α-cristobalite SiO$_{2}$(101) with 4.9 NH$_{2}$ per nm², etch step (*O)3Si(NH2) + H2O(g) → (*O)2Si(NH2)(OH) + *OH (H2O breaking the Si-O back bond), 1.63 nm² surface cell
functional: HSE06-D3(BJ)//r²SCAN+rVV10 with a CCSD(T) cluster correction
remark: not checked against measurements; the surface is metastable, as it has a lower form
pre-reaction adsorption energy (negative = favorable): -0.46 eV
ΔE (separated reactants → product): 0.04 eV

glassy HfSiO$_{4}$, reaction Si-O + H2S → Si-SH + H-O of one molecule with one Si-O bond, single site picked for low TS energy, d(Si–O) = 1.63 Å, attacked Si coordination 4 O, leaving O coordination 1 Si + 1 Hf, ∠Si–O–Hf = 121°
functional: transition-state theory on r²SCAN+rVV10
remark: not checked against measurements; a learned potential made the glass; other bonds change too; the search is unsure in glasses with a metal; the highest of 2 saddles; includes the molecule's move from another atom, where it may react more easily; rough, as the saddle's unstable mode wasn't resolved; no tunnelling or back reaction
log10 rate coefficient (s⁻¹, molecule already at the bond, 400 °C): 0.4
log10 rate coefficient (s⁻¹, molecule already at the bond, 900 °C): 5.6

monoclinic HfO2 (space group P21/c), Ag on Hf's site, charge +2, spin 1/2, about C1 symmetry, nucleus: O with 3 Hf at 2.06 to 2.11 Å, 2.61 Å from the atom with the most spin
functional: DD-PBE0 on HSE06 geometries
isotropic ¹⁷O hyperfine constant A$_{iso}$: -12.6 MHz
¹⁷O dipolar hyperfine coupling T (A∥ = a$_{iso}$ + 2T): -16.9 MHz
electric quadrupole interaction constant eQV_zz/h of O-17: -0.93 MHz
net unpaired spin inside the atomic Voronoi polyhedron: 0.100 electrons

α-alumina (space group R$\bar{3}$c, rhombohedral), $\mathrm{N_{O}}$–$\mathrm{Ca_{Al}}$, charge +1, spin 1/2, about C1 symmetry, nucleus: Al with 6 O at 1.83 to 2.01 Å, 2.63 Å from the atom with the most spin
functional: DFT-HSE06
remark: this charge is never the stable one; the isotropic part lacks core polarization
²⁷Al principal hyperfine constant A$_{ii}$ (smallest in magnitude): 14.3 MHz
intermediate-magnitude principal value of the ²⁷Al hyperfine tensor: 14.6 MHz
largest-magnitude principal value of the ²⁷Al hyperfine tensor: 19.6 MHz

Y adatom on Co(0001)
functional: RPBE
nearest-neighbor Co distance at the lowest-energy site: 2.57 Å
z$_{ad}$ − z$_{top}$(clean) at the lowest-energy site: 2.07 Å
net Bader charge at the lowest-energy adsorption site: 1.26 e
magnitude of the Hirshfeld atomic spin population N↑ − N↓ of the adatom at the minimum-energy site: 0.45 μ_B

HZO (HfZrO$_{4}$) (space group Pc, monoclinic), point defect $\mathrm{Rh_{Hf}}$, M$_{tot}$ = 1 μ_B at q = -2, M$_{tot}$ = 0 μ_B at q = -3, metastable state at q = -3
functional: DD-r²SCAN
E(-2/-3) - E$_{VBM}$: 5.10 eV
E$_{CBM}$ - E(-2/-3): 1.23 eV

indium zinc oxide (amorphous, 5 In per 1 Zn), In atom (bonded to 6 O; 2.88 Å from the defect) at interstitial H (charge +1; as a hydroxyl; nearest metals In at 2.6 Å, In at 2.8 Å, In at 2.9 Å, In at 2.9 Å and In at 3.1 Å)
functional: LAK on r²SCAN geometries
remark: such values missed their lab check, which had only other elements; a learned potential made the glass
nuclear quadrupole interaction constant C_Q(¹¹⁵In): 135 MHz

indium gallium oxide (amorphous, 1 In per 5 Ga), O atom (bonded to 3 Ga; 2.56 Å from the defect) at an O vacancy holding one H (charge -1; as H on metal; the missing O was bonded to 3 Ga; nearest metals Ga at 1.8 Å, Ga at 1.8 Å, Ga at 2.0 Å, Ga at 3.3 Å and Ga at 3.6 Å)
functional: HSE06 on r²SCAN geometries
remark: such values missed their lab check; a learned potential made the glass; metals trap two of the electrons, and in HSE06 such forms are almost never as stable as charge +1
NQCC C_Q for ¹⁷O: 5.79 MHz

(111) face of bare iridium, ordered monolayer of the thiol C10H5F17S (R-SH → RS* + ½ H2, R = 1H,1H,2H,2H-perfluorodecyl), 3.14 × 10¹⁴ molecules/cm², 2 per cell
functional: BEEF-vdW on rev-vdW-DF2 geometries
remark: not checked against measurements
bare-substrate work function: 5.72 eV

isolated S atom on the clean (10$\bar{1}$0) surface of wurtzite-phase ZnO
functional: transition-state theory on r²SCAN+rVV10
remark: this method missed its lab check on barriers; assumes that the spin changes freely along the path
rate constant k$_{hop}$(25 °C) per path, easiest direction: 5.7e-09 s⁻¹
rate constant k$_{hop}$(100 °C) per path, easiest direction: 0.00011 s⁻¹
rate constant k$_{hop}$(250 °C) per path, easiest direction: 9.4 s⁻¹
rate constant k$_{hop}$(400 °C) per path, easiest direction: 5100 s⁻¹

Zn-doped InAlP$_{2}$ (P-4m2, 1.4×10²¹ cm⁻³, 12.5% of Al sites substituted), long-range-ordered alloy, regularly spaced neutral dopants, constrained to the pristine r2SCAN cell, no SO coupling
functional: TASK on r²SCAN geometries
remark: not checked against measurements
carrier group velocity at the Fermi surface divided by that of the pristine host band, corrected for the array's zone folding: 1.03
spectral weight of the unfolded band at the Fermi surface: 75 %
Zn-projected weight of the band at E$_{F}$: 4.8 %
replaced-atom character of the undoped band at the Fermi surface: 0.7 %

shorted MIM capacitor with a wurtzite AlN(0001) dielectric and Pt(111) electrodes, 8 cation planes thick, fcc Pt strained to fit the film, abrupt single-domain model, with 2/3 N added for each outermost cation at its top interface, polarized toward the top interface
functional: RPBE on r²SCAN+rVV10 geometries
remark: the same calculation in HSE06 missed its lab check; an electrode reconstructed
electron Schottky barrier height with polarization pointing away from the interface: 3.06 eV
Schottky barrier for electrons Φ$_{Bn}$ (P toward the contact): 2.85 eV
p-type SBH (polarization away from the interface): 1.27 eV
hole barrier height for polarization directed toward the interface: 1.49 eV

amorphous In-Ga oxide (In:Ga = 1:2), O atom (bonded to 1 In and 2 Ga; 2.92 Å from the defect) at an O vacancy (charge +2; the missing O was bonded to 2 In and 2 Ga; nearest metals Ga at 2.3 Å, In at 2.4 Å, Ga at 2.4 Å, In at 2.4 Å and Ga at 3.3 Å)
functional: HSE06 on r²SCAN geometries
remark: such values missed their lab check; a learned potential made the glass
NQCC C_Q for ¹⁷O: 5.57 MHz

amorphous indium gallium zinc oxide with an atomic ratio of In:Ga:Zn = 5:1:6, In atom (neighbours O at 2.17, 2.18, 2.19, 2.21 and 2.31 Å; nearest metal Ga at 2.91 Å; 2.02 Å from the defect) at an O vacancy holding one H (charge 0; as H on metal; the missing O was bonded to 1 In, 1 Ga and 2 Zn; nearest metals Ga at 1.6 Å, In at 2.0 Å, Zn at 2.6 Å, Zn at 2.7 Å and Zn at 2.7 Å)
functional: HSE06 on r²SCAN geometries
remark: not checked against measurements; a learned potential made the glass; it may ionize in a larger cell; this method's Ga and In couplings were 30 to 70% too small in two measured radicals; the isotropic part lacks core polarization; this form is never the stable one in HSE06
A$_{iso}$(¹¹⁵In): 1841 MHz
¹¹⁵In A-tensor principal value (smallest by absolute value): 1782 MHz
principal value of A(¹¹⁵In) with the second-largest magnitude: 1782 MHz
strongest principal hyperfine coupling to the indium-115 nucleus: 1959 MHz

amorphous Ga-Zn oxide (Ga:Zn = 1:1), O atom (bonded to 2 Ga and 1 Zn; 2.74 Å from the defect) at an O vacancy (charge +2; the missing O was bonded to 2 Ga and 1 Zn; nearest metals Ga at 2.7 Å, Ga at 3.2 Å, Ga at 3.3 Å, Zn at 3.4 Å and Ga at 3.5 Å)
functional: DFT-r2SCAN
remark: not checked against measurements; a learned potential made the glass; includes a lasting rearrangement of the glass; without the cell's charged background, about 0.2 eV higher per unit of positive charge; with the core hole its sign may differ
initial-state chemical shift of the O 1s binding energy from its mean in the defect-free film: 0.30 eV
ΔE$_{B}$(O 1s, initial state) with respect to the same site in the defect-free cell: 0.21 eV

ZnF2(110), ligand transfer F* + NbCl5 → Cl* + NbFCl4, which hands Cl to a top Zn atom (originally bonded to 5 F), 1.65 nm² cell
functional: transition-state theory on ωB97M-V//r²SCAN+rVV10
remark: r2SCAN+rVV10 missed its lab check on barriers; a higher saddle may lie on the way; a lower path may exist; the products lie above the transition state; the saddle may be that of another motion
base-10 logarithm of the forward rate constant in s⁻¹ at 150 °C, with the adsorbed state as the initial state: 5.6
base-10 logarithm of the forward rate constant in s⁻¹ at 250 °C, with the adsorbed state as the initial state: 7.0
base-10 logarithm of the forward rate constant in s⁻¹ at 350 °C, with the adsorbed state as the initial state: 7.9

Ge(110), with one H on each top Ge atom, etch step (*Ge)(*GeH)2GeCl + Cl2(g) → (*GeH)2GeCl2 + *GeCl (Cl2 breaking the Ge-Ge back bond), 1.36 nm² cell
functional: r²SCAN+rVV10
ΔZPE of reaction (separated reactants → product): 0.03 eV

OH-terminated m-ZrO$_{2}$($\bar{1}$11) (4.5 bridging OH nm⁻²), surface Zr atom (bonded to 6 O, and to O of the adsorbate; 1.5 Å below the adsorbate-free surface's top heavy atom; one of 2 alike) beside intact adsorbed Hf(OMe)4, adsorbate coverage of 0.75 per nm²
functional: PBEsol ΔSCF on r²SCAN+rVV10 geometries
remark: its lab check passed, but had no case like this; its calibration, in a metal, may not carry over; a bond of the surface opens; less sure for a transition metal in a compound
binding energy E$_{b}$ of the zirconium 3d5/2 level with respect to the vacuum level of the surface without adsorbates (calibrated to one measured line): 185.78 eV

tetragonal strontium titanate, point defect $\mathrm{Ag_{Ti}}$, charge 0, spin 1/2, about C1 symmetry, nucleus: Ag with 6 O at 1.97 to 2.11 Å, part of the defect and with the most spin
functional: r²SCAN on HSE06 geometries
remark: transition-metal guests' couplings missed their lab check; this charge is never the stable one; some of the distortion may be the host's own; the orbital term is left out, and may be large
¹⁰⁷Ag dipolar hyperfine coupling T (A$_{∥}$ = a$_{iso}$ + 2T): -23.7 MHz

surface step SiF$_{2}$N(CH$_{3}$)$_{2}$* → N(CH$_{3}$)$_{2}$* + SiF$_{2}$* on silicon/titanium-terminated C54-TiSi$_{2}$(131), cell axes a < b < c
functional: harmonic transition-state theory on r²SCAN+rVV10//rev-vdW-DF2
remark: the same calculation in rev-vdW-DF2 missed its lab check on barriers
log10 of the rate constant of the forward reaction in s⁻¹ at 200 °C: 7.3
log10 of the rate constant of the forward reaction in s⁻¹ at 300 °C: 8.4
log10 of the rate constant of the forward reaction in s⁻¹ at 400 °C: 9.1
base-10 logarithm of the per-site reverse rate constant in s⁻¹ at 300 °C and unit coverages: 9.5

hexagonal boron nitride, point defect $\mathrm{V_{N}}$, total magnetic moment 0 μB for q = +1 and 1 μB for q = 0
functional: DD-r²SCAN
remark: other motions may carry the capture; such barriers missed their lab check, and real ones can be far lower
Marcus electron-capture barrier, q = +1: 1.02 eV

clean Si(001)-2×1, reaction PH2C(CH3)3(g) → PHC(CH3)3* + H* (dissociative adsorption) at facing atoms of two dimer rows (bare Si and bare Si), 2.36 nm² cell
functional: RPBE//r²SCAN+rVV10
remark: r2SCAN+rVV10 missed its lab check on barriers; a state with two lone dangling bonds may have a lower, spin-polarized form
forward reaction barrier from the adsorbed state: 0.55 eV
E$_{TS}$ − E(separated reactants): -0.28 eV
reverse reaction barrier: 0.80 eV

indium gallium zinc oxide (ZnInGaO$_{4}$) (space group R3m, rhombohedral), point defect $\mathrm{Sr_{Ga}}$, ordered approximant, 1e20 defects/cc, each with charge -1, excl. free-carrier scattering, directional avg.
functional: r²SCAN + T-matrix and Boltzmann transport
remark: this method missed its lab check on dopants that give free carriers; the defect's scattering is probably a little low; the real, disordered material conducts heat much less well
phonon thermal conductivity at room temperature with defect-induced force-constant changes but no mass difference: 18.5 W/m·K

amorphous In-Ga-Zn oxide (In:Ga:Zn = 5:1:3), Zn atom (bonded to 5 O; 3.90 Å from the defect) at an O vacancy (charge +2; the missing O was bonded to 2 In and 2 Zn; nearest metals Zn at 1.8 Å, Zn at 2.0 Å, In at 2.4 Å, In at 2.4 Å and Ga at 3.1 Å)
functional: LAK on r²SCAN geometries
remark: such values missed their lab check; a learned potential made the glass; includes a lasting rearrangement of the glass
QCC C_Q for Zn-67: 18.6 MHz

sublimation Zr2(C6H15NSi)2(NMe2)4(s) → Zr2(C6H15NSi)2(NMe2)4(g) (C6H15NSi has SMILES CC[Si]([N-2])(CC)CC), hypothetical molecular crystal, P21/c, primitive cell containing 2 f.u., structure prototype: the Ti analog
functional: r²SCAN+rVV10//rev-vdW-DF2
remark: the same calculation in rev-vdW-DF2 missed its lab check on differences between like compounds
E$_{sub}$ (no ZPE or thermal corrections): 149.8 kJ mol⁻¹
ΔH$_{subl}$ at T = 298 K: 148.0 kJ mol⁻¹

monoclinic (P21/c) ZrO2 with Er on 6.25% of the cation sites and compensating vacancies on 1.56% of the O sites, clamped to the polar phase's (001) plane at +2% biaxial strain, in its own lowest orientation, one quasi-random Zr30Er2O63 cell
functional: DFT-r2SCAN
remark: not checked against measurements
energy above the polar Pca2_1 film: -74.5 meV per formula unit

indium zinc oxide (amorphous, 1 In per 1 Zn), O atom (bonded to 3 In and 1 Zn; 3.28 Å from the defect) at interstitial H (charge -1; as a hydroxyl; nearest metals Zn at 2.5 Å, Zn at 2.7 Å, In at 2.8 Å, In at 2.8 Å and In at 3.0 Å)
functional: HSE06 on r²SCAN geometries
remark: such values missed their lab check; a learned potential made the glass; it may ionize in a larger cell; metals trap two of the electrons, and in HSE06 such forms are almost never as stable as charge +1; the sign means little, as η is near 1
NQCC C_Q for ¹⁷O: -2.67 MHz

B-niobium pentoxide, point defect $\mathrm{La_{Nb}}$
functional: DFT-HSE06
nearest-neighbour La–O distance, charge state -2: 2.20 Å
distance of the La atom from the lattice site, charge -2: 0.21 Å

the reaction Co(CO)3(NO)* → Co(CO)2(NO)* + CO* on Al/Co-terminated CoAl(110) precovered with 17.6 Co per nm², 0.91 nm² cell
functional: rev-vdW-DF2
remark: this method missed its lab check on clean surfaces' barriers; only an estimate, as no saddle converged; further bonds break past the saddle
transition-state level on the energy profile, with the gas-phase reactant as zero: -3.71 eV

rutile titanium dioxide (space group P4$_{2}$/mnm, tetragonal), point defect $\mathrm{Hg_{Ti}}$, charge -1, spin 1/2, about Ci symmetry, nucleus: Ti with 6 O at 1.83 to 2.00 Å, 3.0 Å from the atom with the most spin, mean of 2 alike
functional: r²SCAN on HSE06 geometries
remark: this charge is never the stable one; in a test radical the isotropic part was over 25% off the all-electron value
A$_{iso}$(⁴⁷Ti): 1.67 MHz
A$_{dip}$(⁴⁷Ti) (A∥ = A$_{iso}$ + 2A_dip): -0.13 MHz

aqueous conversion of [Ru(SO4)2(OH)(H2O)3]²⁻ (octahedral, doublet, ligand bound by 2 sulfuryl O) to [Ru(SO4)2(OH)(H2O)2]²⁻ (octahedral, doublet, ligand bound by 3 sulfuryl O), balanced by liquid water; ligand, in any protonation state: sulfate
functional: LC-ωPBE-D3(BJ)/SMD//B3LYP-D4 with no outer waters
remark: not checked against measurements
standard ΔG at 25 °C: 9.0 kJ mol⁻¹

amorphous In-Zn oxide (In:Zn = 2:1), O atom (bonded to 3 In and 1 Zn; 3.81 Å from the defect) at interstitial H (charge +1; as a hydroxyl; nearest metals Zn at 2.4 Å, In at 2.6 Å, In at 2.8 Å, In at 2.8 Å and In at 3.4 Å)
functional: HSE06 on r²SCAN geometries
remark: such values missed their lab check; a learned potential made the glass; includes a lasting rearrangement of the glass
NQCC C_Q for ¹⁷O: 1.77 MHz